DFT results

Compound; System; Functional; Remark; Result
antiparallel bilayer of CdI2-type PbBr2 with AbC AcB stacking; stacking written from the bottom layer up, anion sites capitalized; LDA; not checked against measurements; "valence band maximum relative to the vacuum above -6.967 eV; conduction band minimum relative to the vacuum above -4.508 eV"
3-layer stack of α-In2Se3-type Ga2Se3 (fourfold side up) in AcBbA BaCcB CbAaC stacking; stacking written from the bottom layer up, anion sites capitalized; rev-vdW-DF2; "not checked against measurements; rough, as the gap is nearly or fully closed"; "valence band maximum relative to the vacuum above -4.101 eV; conduction band minimum relative to the vacuum above -4.220 eV"
R-type MoSi2N4 bilayer with AbBcBbA BcCaCcB stacking; 8 GPa out-of-plane compression, bottom-to-top site notation, anions capitalized; optB86b-vdW; not checked against measurements; "valence band maximum relative to the vacuum above -4.970 eV; conduction band minimum relative to the vacuum above -3.718 eV"
single-layer α-In2Se3-structured AlGaTe3 with atomic planes Te/Al/Te/Ga/Te from the bottom up; reversed polarity (4-fold metal at top), cell clamped to the polar one (4-fold metal at bottom); r2SCAN+rVV10; "not checked against measurements; the polar form is unstable"; "valence band maximum relative to the vacuum above (at 0.30 of the way from Γ to M) -4.567 eV; conduction band minimum relative to the vacuum above (at M) -3.625 eV"
bilayer with HfSe2 below and ZrSSe above, AbC BaC stacking, ZrSSe layered Se-Zr-S from the bottom; sites labeled bottom to top, uppercase for anions and lowercase for cations, strained to the same lattice parameter; r2SCAN+rVV10; not checked against measurements; "valence band maximum relative to the vacuum above (at Γ) -5.900 eV; share of the valence band maximum on layer 1 from the bottom 99 %; share of the valence band maximum on layer 2 from the bottom 1 %; conduction band minimum relative to the vacuum above (at M) -5.132 eV; share of the conduction band minimum on layer 1 from the bottom 0.00 %; share of the conduction band minimum on layer 2 from the bottom 100 %"
van der Waals bilayer of WSSe in AbA BcB registry with the S sides of its two S-W-Se layers facing each other; +4% equibiaxial strain, bottom-up stacking notation, uppercase anions; LDA; not checked against measurements; "valence band maximum relative to the vacuum above -4.570 eV; conduction band minimum relative to the vacuum above -4.263 eV"
van der Waals bilayer of MoSSe in AbA BcB registry with the S sides of its two S-Mo-Se layers facing each other; -2% equibiaxial strain, bottom-up stacking notation, uppercase anions; rev-vdW-DF2; not checked against measurements; "valence band maximum relative to the vacuum above -4.993 eV; conduction band minimum relative to the vacuum above -3.993 eV"
a parallel bilayer of CdI2-type CaCl2 in AbC BcA stacking; sites lettered from the bottom, anions in capitals; rev-vdW-DF2; not checked against measurements; "valence band maximum relative to the vacuum above -8.168 eV; conduction band minimum relative to the vacuum above -2.738 eV"